an optimally tuned hybrid (PBE-based, with a spin-orbit correction) gives BrIIn (No. 5) a calculated Eg^dir − Eg (optimally tuned hybrid) of 0.46 eV.
an optimally tuned hybrid (PBE-based, with a spin-orbit correction) gives Zn3P2S8 (C2) a calculated Eg^dir − Eg (optimally tuned hybrid) of 0.08 eV.
an optimally tuned hybrid (PBE-based, with a spin-orbit correction) predicts that Sr2(O2)F2 (C2/m) has a calculated Eg^dir − Eg (optimally tuned hybrid) of 0.33 eV.
an optimally tuned hybrid (PBE-based, with a spin-orbit correction) predicts that pyrochlore Y2Ge2O7 (Fd-3m) has a calculated Eg^dir − Eg (optimally tuned hybrid) of 0.10 eV.
an optimally tuned hybrid (PBE-based, with a spin-orbit correction) gives monoclinic Cu2S3Si (No. 9) a calculated Eg^dir − Eg (optimally tuned hybrid) of 0.00 eV.
an optimally tuned hybrid (PBE-based, with a spin-orbit correction) gives S4Sc2Zn thiospinel a calculated Eg^dir − Eg (optimally tuned hybrid) of 0.00 eV.
an optimally tuned hybrid (PBE-based, with a spin-orbit correction) gives As4CdGe2Mg (No. 82) a calculated Eg^dir − Eg (optimally tuned hybrid) of 0.00 eV.
an optimally tuned hybrid (PBE-based, with a spin-orbit correction) gives Cd3Te2S (P3m1) a calculated Eg^dir − Eg (optimally tuned hybrid) of 0.00 eV.